According to transition-state theory on rev-vdW-DF2 on r2SCAN+rVV10 geometries, one Ar atom in hydrogenated amorphous SiCN with 21 atomic percent hydrogen (simulated as Si46N32C26H28) (remark: not checked against measurements; the glass is a bond-switching model; uncertain by an order of magnitude or more; a real film may be far more permeable) has a decadic logarithm of the gas permeability coefficient in mol/(m s Pa), low-concentration limit, 25 °C, median of 5 model cells of -61.9, a decadic logarithm of the gas permeability coefficient in mol/(m s Pa), low-concentration limit, 200 °C, median of 5 model cells of -44.3 and a decadic logarithm of the gas permeability coefficient in mol/(m s Pa), low-concentration limit, 400 °C, median of 5 model cells of -35.4.
At the RPBE//rev-vdW-DF2 level, the reaction SiF3N(CH3)2* → N(CH3)2* + SiF3* on Si-terminated TaSi2(10-12) (remark: the reactant is unbound in this method, so this means little) shows a reaction barrier measured from the adsorbed reactant of 0.61 eV.
According to r2SCAN+rVV10//rev-vdW-DF2, SiCl3F surface species on an WSi2(112) slab (tetragonal, Si-terminated) (remark: the same calculation in rev-vdW-DF2 missed its lab check) has an E_ad (negative = bound) of -0.41 eV and a formation energy referenced to gas-phase HF, SiH4, HCl and H2 of -4.28 eV.
According to rev-vdW-DF2, SiH3SiH2 on O-precovered Ru(0001) (5.9 O/nm²) (simulation cell of 1.02 nm² in the surface plane) (remark: this method missed its lab check on clean surfaces; an adsorbate has partly split) has a reaction energy of formation from gaseous SiH4 and gaseous H2 of -3.54 eV.
At the hybrid DFT (HSE06) level, the vacancy-Ge pair (V_C–Ge_Si) in 4H-SiC (P63mc) (4H polytype, charge -1, spin 1/2, on the hexagonal site of C and the hexagonal site of Si, about C1 symmetry, nucleus: Si with 4 C at 1.88 to 1.90 Å, 3.09 Å from the atom with the most spin) (remark: the isotropic part lacks core polarization) shows a smallest-magnitude principal value of the ²⁹Si hyperfine tensor of -28.6 MHz, an intermediate-magnitude principal value of the ²⁹Si hyperfine tensor of -29.5 MHz and a ²⁹Si A-tensor eigenvalue of greatest magnitude of -38.4 MHz.
At the rev-vdW-DF2 level, CH2CCHC adsorbed on Si-terminated PtSi(011) (axes b < a < c) shows a net Bader charge of the adsorbate of -1.42 e, a change in work function due to adsorption of one adsorbate per 1.58 nm² of -0.38 eV and a top harmonic vibrational frequency of the adsorbed species of 3110 cm⁻¹.
At the rev-vdW-DF2 level, *CHCHO + *O → *CHCO + *OH on Mo(111) (remark: this method missed its lab check) shows an E_a relative to separately adsorbed reactants of 1.40 eV.
According to CCSD(T)//ωB97X-D3(BJ), the gas-phase reaction e + Ge2H6 → GeH2(GeH3) + H⁺ + 2e (remark: not checked against measurements) has a 0 K thermochemical threshold energy of 17.11 eV.
According to PBEsol at r2SCAN's lattice, the Sn-Li pair (Sn_Ga–Li_Ga) in alpha-GaN (charge 0, C1 symmetry, local vibrational mode: the 2nd highest of 5, mainly a stretch of N-Li, in a phonon gap) (remark: its lab check passed, but had no case like this) has a harmonic wavenumber of 438 cm⁻¹.
At the r2SCAN-D4//PBE0-D3(BJ) level, the gas-phase reaction WOBr3 → WOBr2 + Br (remark: not checked against measurements; a ground state's spin is unsure) shows a ΔH_298K of reaction of 317.8 kJ/mol.
According to DFT (LDA), Cr-doped monoclinic Hf0.5Zr0.5O2 (P21/c) with Cr on 12.5% of cation sites and charge-compensating vacancies on 3.12% of O sites (fully relaxed, single Hf14Zr14Cr4O62 SQS) has an average clamped static dielectric constant of 18.0, a lowest principal static κ at fixed strain of 15.2, an intermediate principal value of the clamped static dielectric tensor of 18.5 and a greatest principal value of the static relative permittivity tensor at zero strain change of 20.5.
According to a collision-limit estimate on r2SCAN-D4//PBE0-D3(BJ), the gas-phase reaction SnCl3(NMe2) → SnCl2(NMe2) + Cl (remark: not checked against measurements) has a log₁₀ of the upper-bound high-pressure-limit rate coefficient in s⁻¹ at 200 °C of -16.0, a log₁₀ of the upper-bound high-pressure-limit rate coefficient in s⁻¹ at 300 °C of -10.1 and a log₁₀ of the upper-bound high-pressure-limit rate coefficient in s⁻¹ at 400 °C of -6.0.
According to ωB97M-V/C-PCM//B3LYP-D4, the aqueous cleavage of the Si-N bond of Si(NH2)2(OH)-NH2 (a cluster model of silicon nitride) by acid hydrolysis with H3O⁺ (3 further explicit waters, etchant at 1 mol/L, associative path) (remark: this method missed its lab check; ωB97M-V's Si-N barriers are far below those from measured etch rates) has an activation free energy at 25 °C (largest rise from the reactants or any earlier minimum) of 28.8 kJ/mol and a log₁₀(k_TST/s⁻¹) per bond (25 °C, [etchant] = 1 M) of 7.8.
At the r2SCAN+rVV10+SOC level, a pair of adjacent Se vacancies in the same plane of a freestanding puckered SnSe monolayer (remark: one charge is never the lowest in HSE06 (negative U); an unsure charge correction; such values missed their lab check) shows a (1-/2-) level relative to the valence band maximum of 0.95 eV, a (1-/2-) level's depth below the conduction band minimum of 0.35 eV and a Fermi-level position of the -1/-2 charge-state transition, with the vacuum level as zero of -3.69 eV.
At the a mean-field microkinetic model on RPBE//rev-vdW-DF2 (worse than guessing on published processes) level, thermal atomic layer deposition of iridium on the Ir(211) surface from CpIr(η4-C4H6) followed by NH3 (doses: 10 Pa for 2 s then 100 Pa for 10 s, with 5 s purges) (remark: this model missed its lab check; every site acts as a step edge in the model; the precursor already loosens a ligand as it lands; the model has no sink for the precursor's carbon, so any that stays limits growth) shows an ALD window lower temperature limit, 50–400 °C scan of 350 °C.
At the ωB97M-V/SMD//B3LYP-D4 with 12 explicit outer waters level, the aqueous equilibrium [Cu(H2O)6]²⁺ + C2H4O7P2⁴⁻ ⇌ [Cu(C2H5O7P2)(OH)(H2O)2]²⁻ + 3 H2O (ligand, in any protonation state: 1-hydroxyethane-1,1-diphosphonate) (remark: this method missed its lab check; the method's mean absolute error on like measurements is 1.8 log units) shows a common logarithm of the equilibrium binding constant at 25 °C of 14.6 and a standard reaction Gibbs energy at 25 °C of -83.5 kJ/mol.